Calculated properties

[transition-state theory on HSE06-D3(BJ)//r²SCAN+rVV10 with a ωB97M-V cluster correction] SiO2(101) surface (α-cristobalite) bearing 4.9 OH/nm² as single silanols, reaction O-MoCl4* + H2S → O-MoCl3(SH)* + HCl (co-reactant's ligand exchange; following O-H* + MoCl5 → O-MoCl4* + HCl; the grafted Mo is bonded to one O of the surface), 1.63 nm² cell (remark: r2SCAN+rVV10 missed its lab check on barriers; the products lie above the transition state): lg(r/s⁻¹) per free surface site, gas → TS, 1 Torr, 100 °C = 0.0, lg(r/s⁻¹) per free surface site, gas → TS, 1 Torr, 200 °C = 0.3, lg(r/s⁻¹) per free surface site, gas → TS, 1 Torr, 300 °C = 0.5, lg(r/s⁻¹) per free surface site, gas → TS, 1 Torr, 400 °C = 0.7, log10 of the rate constant in s⁻¹ from the adsorbed state at 100 °C = 3.4, log10 of the rate constant in s⁻¹ from the adsorbed state at 200 °C = 5.4
[transition-state theory on r²SCAN+rVV10] clean Si(111)-2×2 with adatoms, reaction H2O(g) → OH* + H* (dissociative adsorption; OH goes to the Si adatom and H to the Si rest atom) at an adatom and the nearest rest atom (bare Si and bare Si), 1.54 nm² cell (remark: this method missed its lab check on barriers): log_10 r for barrier crossing from the gas phase (r in s⁻¹ per unoccupied site, p = 1 Torr, T = 400 °C) = 3.9, log_10 r for barrier crossing from the gas phase (r in s⁻¹ per unoccupied site, p = 1 Torr, T = 600 °C) = 3.5, log_10 r for barrier crossing from the gas phase (r in s⁻¹ per unoccupied site, p = 1 Torr, T = 800 °C) = 3.4, log_10 r for barrier crossing from the gas phase (r in s⁻¹ per unoccupied site, p = 1 Torr, T = 1000 °C) = 3.3, log10 of the rate constant (s⁻¹) for reaction from the adsorbed state at 400 °C = 11.0, log10 of the rate constant (s⁻¹) for reaction from the adsorbed state at 600 °C = 11.1
[transition-state theory on RPBE//r²SCAN+rVV10] HfF4(100) surface with one added formula unit of HfF4, ligand transfer F* + BCl3 → Cl* + BFCl2, which hands Cl to the added Hf atom (originally bonded to 6 F), 1.52 nm² cell (remark: r2SCAN+rVV10 missed its lab check on barriers; a higher saddle may lie on the way): log10 of the pseudo-first-order rate constant in s⁻¹ per free site, from the gas at 1 Torr and 150 °C = -5.3, log10 of the pseudo-first-order rate constant in s⁻¹ per free site, from the gas at 1 Torr and 250 °C = -4.1, log10 of the pseudo-first-order rate constant in s⁻¹ per free site, from the gas at 1 Torr and 350 °C = -3.3
[transition-state theory on RPBE//r²SCAN+rVV10] otherwise H-covered 4H-SiC(000-1), reaction H(g) + F* → HF(g) (abstraction by a radical) at a surface C atom, a neighbouring C bears H, 0.98 nm² cell (remark: r2SCAN+rVV10 missed its lab check on barriers): log_10 r for barrier crossing from the gas phase (r in s⁻¹ per unoccupied site, p = 1 Torr, T = 1100 °C) = 4.4, log_10 r for barrier crossing from the gas phase (r in s⁻¹ per unoccupied site, p = 1 Torr, T = 1350 °C) = 4.7, log_10 r for barrier crossing from the gas phase (r in s⁻¹ per unoccupied site, p = 1 Torr, T = 1600 °C) = 4.9
[transition-state theory on rev-vdW-DF2//r²SCAN+rVV10] chlorinated monoclinic HfO2(-111), with 2.3 terminal Cl and 6.9 bridging Cl per nm², etch step *HfCl3 + HF(g) → *HfCl3-F + H (on 1 O) (HF splitting its H-F bond), 1.31 nm² cell (remark: not checked against measurements; includes the strain of a crowded layer): log10 of the pseudo-first-order rate constant in s⁻¹ per free site, from the gas at 1 Torr and 25 °C = -9.9, log10 of the pseudo-first-order rate constant in s⁻¹ per free site, from the gas at 1 Torr and 250 °C = -4.8, log10 of the pseudo-first-order rate constant in s⁻¹ per free site, from the gas at 1 Torr and 600 °C = -1.9, log10 of the rate constant (s⁻¹) from the adsorbed state at 25 °C = -5.1, log10 of the rate constant (s⁻¹) from the adsorbed state at 250 °C = 2.1, log10 of the rate constant (s⁻¹) from the adsorbed state at 600 °C = 5.8
[transition-state theory on ωB97M-V//r²SCAN+rVV10] otherwise H-covered Si0.5Ge0.5(001)-2×1, reaction Si2H6(g) → SiH3* + SiH3* (dissociative adsorption) at the two atoms of one dimer (bare Si and bare Si), 2.46 nm² cell (remark: r2SCAN+rVV10 missed its lab check on barriers; one random arrangement of the alloy): lg(r/s⁻¹) per free surface site, gas → TS, 1 Torr, 400 °C = 1.9, lg(r/s⁻¹) per free surface site, gas → TS, 1 Torr, 600 °C = 1.9, lg(r/s⁻¹) per free surface site, gas → TS, 1 Torr, 800 °C = 2.0, lg(r/s⁻¹) per free surface site, gas → TS, 1 Torr, 1000 °C = 2.0, log10 of the rate constant in s⁻¹ from the adsorbed state at 400 °C = 8.5, log10 of the rate constant in s⁻¹ from the adsorbed state at 600 °C = 9.3
[transition-state theory on HSE06-D3(BJ)//r²SCAN+rVV10] α-AlF3(01-12) with one added AlF3 unit, ligand transfer F* + HBr → Br* + HF, which hands Br to the added Al atom (originally bonded to 5 F), 1.92 nm² cell (remark: r2SCAN+rVV10 missed its lab check on barriers; the barrier may be largely the molecule's release from another site): log10 of the pseudo-first-order rate constant in s⁻¹ per free site, from the gas at 1 Torr and 150 °C = -5.0, log10 of the pseudo-first-order rate constant in s⁻¹ per free site, from the gas at 1 Torr and 250 °C = -3.5, log10 of the pseudo-first-order rate constant in s⁻¹ per free site, from the gas at 1 Torr and 350 °C = -2.6, log10 of the rate constant (s⁻¹) from the adsorbed state at 150 °C = -4.7, log10 of the rate constant (s⁻¹) from the adsorbed state at 250 °C = -1.2, log10 of the rate constant (s⁻¹) from the adsorbed state at 350 °C = 1.1
[transition-state theory on RPBE//r²SCAN+rVV10] fluorinated wurtzite ZnO(10-10), with 11.9 F per nm², ligand transfer F* + SiCl2(CH3)2 → Cl* + SiFCl(CH3)2, which hands Cl to a top Zn atom (originally bonded to 4 F and 1 O), 1.34 nm² cell (remark: r2SCAN+rVV10 missed its lab check on barriers; a higher saddle may lie on the way; the surface is metastable, as it has a lower form): log10 of the pseudo-first-order rate constant in s⁻¹ per free site, from the gas at 1 Torr and 150 °C = -13.7, log10 of the pseudo-first-order rate constant in s⁻¹ per free site, from the gas at 1 Torr and 250 °C = -11.0, log10 of the pseudo-first-order rate constant in s⁻¹ per free site, from the gas at 1 Torr and 350 °C = -9.1
[transition-state theory on RPBE//r²SCAN+rVV10] clean Ge(001)-2×1, reaction GeH4(g) → GeH3* + H* (dissociative adsorption; GeH3 goes to the Ge atom and H to the Ga atom) at the two atoms of one dimer (bare Ge and bare Ga), 2.56 nm² cell (remark: r2SCAN+rVV10 missed its lab check on barriers; a lower path may exist): lg(r/s⁻¹) per free surface site, gas → TS, 1 Torr, 300 °C = -5.2, lg(r/s⁻¹) per free surface site, gas → TS, 1 Torr, 400 °C = -3.9, lg(r/s⁻¹) per free surface site, gas → TS, 1 Torr, 500 °C = -3.0
[transition-state theory on RPBE//r²SCAN+rVV10] hydroxylated MgO(111), with 13.1 bridging OH per nm², reaction O-Mg(C5H5)* + H2O → O-Mg(OH)* + CpH (co-reactant's ligand exchange; following O-H* + MgCp2 → O-Mg(C5H5)* + CpH; the grafted Mg is bonded to one O and two OH of the surface), 0.91 nm² cell (remark: r2SCAN+rVV10 missed its lab check on barriers; a lower path may exist; the products lie above the transition state): lg(r/s⁻¹) per free surface site, gas → TS, 1 Torr, 100 °C = -4.0, lg(r/s⁻¹) per free surface site, gas → TS, 1 Torr, 200 °C = -2.7, lg(r/s⁻¹) per free surface site, gas → TS, 1 Torr, 300 °C = -1.8, lg(r/s⁻¹) per free surface site, gas → TS, 1 Torr, 400 °C = -1.1, log10 of the rate constant in s⁻¹ from the adsorbed state at 100 °C = 4.9
[transition-state theory on ωB97M-V//r²SCAN+rVV10] InF3 (01-12), ligand transfer F* + HCl → Cl* + HF, which hands Cl to a top In atom (originally bonded to 6 F), 1.17 nm² cell (remark: r2SCAN+rVV10 missed its lab check on barriers): log10 of the pseudo-first-order rate constant in s⁻¹ per free site, from the gas at 1 Torr and 250 °C = 4.8, log10 of the pseudo-first-order rate constant in s⁻¹ per free site, from the gas at 1 Torr and 350 °C = 4.5, log10 of the rate constant (s⁻¹) from the adsorbed state at 150 °C = 11.2, log10 of the rate constant (s⁻¹) from the adsorbed state at 250 °C = 11.4, log10 of the rate constant (s⁻¹) from the adsorbed state at 350 °C = 11.6
[transition-state theory on HSE06-D3(BJ)//r²SCAN+rVV10] clean anatase TiO2(101) surface, etch step *Ti + *OH + HBr(g) → *Ti-Br + H2O(g) (HBr turning OH into H2O; once the site has reacted with 1 HBr), 1.16 nm² cell (remark: not checked against measurements; the barrier may be largely the molecule's release from another site; the products lie above the transition state): common logarithm of the rate in s⁻¹ per empty site for crossing the barrier from the gas at 1 Torr and 250 °C = 4.7, common logarithm of the rate in s⁻¹ per empty site for crossing the barrier from the gas at 1 Torr and 600 °C = 4.0, log10 of the rate constant in s⁻¹ for reaction from the adsorbed state at 25 °C = 3.4, log10 of the rate constant in s⁻¹ for reaction from the adsorbed state at 250 °C = 7.6, log10 of the rate constant in s⁻¹ for reaction from the adsorbed state at 600 °C = 9.8
[transition-state theory on r²SCAN+rVV10] hydroxylated (0001) surface of α-Al2O3 with a bridging OH density of 15.3 nm⁻², reaction O-H* + Si2Cl6 → O-Si(SiCl3)Cl2* + HCl (first ligand exchange; SiCl3 = trichlorosilyl), 1.37 nm² cell (remark: this method missed its lab check on barriers): lg(r/s⁻¹) per free surface site, gas → TS, 1 Torr, 100 °C = -3.1, lg(r/s⁻¹) per free surface site, gas → TS, 1 Torr, 200 °C = -2.4, lg(r/s⁻¹) per free surface site, gas → TS, 1 Torr, 300 °C = -2.0, lg(r/s⁻¹) per free surface site, gas → TS, 1 Torr, 400 °C = -1.6
[transition-state theory on HSE06-D3(BJ)//r²SCAN+rVV10] clean Si0.75Ge0.25(001)-(2×1) strained to Si (−1.0%), reaction SiH2Cl2(g) → SiHCl2* + H* (dissociative adsorption; SiHCl2 goes to the Ge atom and H to the Si atom) at the two atoms of one dimer (bare Si and bare Ge), 2.36 nm² cell (remark: r2SCAN+rVV10 missed its lab check on barriers; one random arrangement of the alloy): lg(r/s⁻¹) per free surface site, gas → TS, 1 Torr, 400 °C = 2.1, lg(r/s⁻¹) per free surface site, gas → TS, 1 Torr, 600 °C = 2.0, lg(r/s⁻¹) per free surface site, gas → TS, 1 Torr, 800 °C = 2.0, lg(r/s⁻¹) per free surface site, gas → TS, 1 Torr, 1000 °C = 2.0, log10 of the rate constant in s⁻¹ from the adsorbed state at 400 °C = 8.6, log10 of the rate constant in s⁻¹ from the adsorbed state at 600 °C = 9.4
[transition-state theory on rev-vdW-DF2//r²SCAN+rVV10] otherwise hydrogen-covered GaN(0001) surface, reaction GaH(g) + NH2* → NH(GaH2)* (insertion in a surface bond) at a surface Ga atom, H on three top atoms in four, a neighbouring Ga bears H, 1.05 nm² cell (remark: not checked against measurements; the surface rearranged as it relaxed): lg(r/s⁻¹) per free surface site, gas → TS, 1 Torr, 900 °C = 2.9, lg(r/s⁻¹) per free surface site, gas → TS, 1 Torr, 1100 °C = 2.9, log10 of the rate constant in s⁻¹ from the adsorbed state at 700 °C = 0.7, log10 of the rate constant in s⁻¹ from the adsorbed state at 900 °C = 2.9, log10 of the rate constant in s⁻¹ from the adsorbed state at 1100 °C = 4.4
[transition-state theory on rev-vdW-DF2//r²SCAN+rVV10] clean GaAs(001) with the c(4×4)β reconstruction, reaction SiH4(g) → SiH3* + H* (dissociative adsorption) at the two atoms of one dimer (bare As and bare As), the dimer is the middle one of its block, 1.28 nm² cell (remark: r2SCAN+rVV10 missed its lab check on barriers): lg(r/s⁻¹) per free surface site, gas → TS, 1 Torr, 400 °C = -7.4, lg(r/s⁻¹) per free surface site, gas → TS, 1 Torr, 550 °C = -5.4, lg(r/s⁻¹) per free surface site, gas → TS, 1 Torr, 700 °C = -4.0, log10 of the rate constant in s⁻¹ from the adsorbed state at 400 °C = 0.0
[transition-state theory on rev-vdW-DF2//r²SCAN+rVV10] bare Si(001)-2×1 surface, reaction SiH3CH3(g) → SiH2CH3* + H* (dissociative adsorption; SiH2CH3 goes to the Sb atom and H to the Si atom) at the two atoms of one dimer (bare Si and bare Sb), 2.36 nm² cell (remark: r2SCAN+rVV10 missed its lab check on barriers): lg(r/s⁻¹) per free surface site, gas → TS, 1 Torr, 400 °C = -0.4, lg(r/s⁻¹) per free surface site, gas → TS, 1 Torr, 600 °C = 0.2, lg(r/s⁻¹) per free surface site, gas → TS, 1 Torr, 800 °C = 0.6, lg(r/s⁻¹) per free surface site, gas → TS, 1 Torr, 1000 °C = 0.9, log10 of the rate constant in s⁻¹ from the adsorbed state at 400 °C = 7.1, log10 of the rate constant in s⁻¹ from the adsorbed state at 600 °C = 8.3
[transition-state theory on r²SCAN+rVV10] bare Ge(001)-2×1 surface, reaction GeH4(g) → GeH3* + H* (dissociative adsorption) at neighbouring atoms of two dimers in one row (bare Ge and bare Ge), 2.56 nm² cell (remark: this method missed its lab check on barriers): lg(r/s⁻¹) per free surface site, gas → TS, 1 Torr, 300 °C = 0.6, lg(r/s⁻¹) per free surface site, gas → TS, 1 Torr, 400 °C = 0.9, lg(r/s⁻¹) per free surface site, gas → TS, 1 Torr, 500 °C = 1.2, log10 of the rate constant in s⁻¹ from the adsorbed state at 300 °C = 7.0, log10 of the rate constant in s⁻¹ from the adsorbed state at 400 °C = 7.8, log10 of the rate constant in s⁻¹ from the adsorbed state at 500 °C = 8.3
[transition-state theory on r²SCAN+rVV10] clean In2O3(111) slab with the bixbyite structure, ligand transfer O* + SOCl2 → O-SOCl* + Cl*, which hands Cl to a top In atom (originally bonded to 5 O), 1.78 nm² cell (remark: not checked against measurements; the barrier may be largely the molecule's release from another site; the ligand ends on another atom): log10 of the pseudo-first-order rate constant in s⁻¹ per free site, from the gas at 1 Torr and 250 °C = 4.5, log10 of the pseudo-first-order rate constant in s⁻¹ per free site, from the gas at 1 Torr and 350 °C = 3.9, log10 of the rate constant (s⁻¹) from the adsorbed state at 150 °C = 5.4, log10 of the rate constant (s⁻¹) from the adsorbed state at 250 °C = 6.9, log10 of the rate constant (s⁻¹) from the adsorbed state at 350 °C = 7.9
[transition-state theory on HSE06-D3(BJ)//r²SCAN+rVV10] H-covered Si(001)-2×1, with one P atom just under the site, reaction Si2H6(g) + H* → SiH3* + SiH4(g) (exchange with a surface group; the molecule's Si atom gives one of its own H atoms to the leaving group, and takes the surface's) at a surface Si atom, 2.36 nm² cell (remark: not checked against measurements; its electronic state is in doubt): lg(r/s⁻¹) per free surface site, gas → TS, 1 Torr, 400 °C = -8.4, lg(r/s⁻¹) per free surface site, gas → TS, 1 Torr, 600 °C = -5.9, lg(r/s⁻¹) per free surface site, gas → TS, 1 Torr, 800 °C = -4.2, lg(r/s⁻¹) per free surface site, gas → TS, 1 Torr, 1000 °C = -3.1, log10 of the rate constant in s⁻¹ from the adsorbed state at 400 °C = -1.3, log10 of the rate constant in s⁻¹ from the adsorbed state at 600 °C = 1.9